Simulation summary

The band of the bend of OH bonded to Si (mixed with the Si-O stretch of OH bonded to Si; motion of the slab's own bonds; 2 modes per cell) at the reacting site after the step O-MoOCl3* + H → O-MoOCl2* + HCl (earlier: MoOCl4 binds at O-H and loses Cl as HCl) on α-cristobalite SiO2(101) with 4.9 single silanols per nm² (1.6 nm² cell) was studied in DFT-PBEsol (remark: not checked against measurements; the product may have lower forms), where its infrared band strength per cell for out-of-plane polarisation equals 230 km/mol.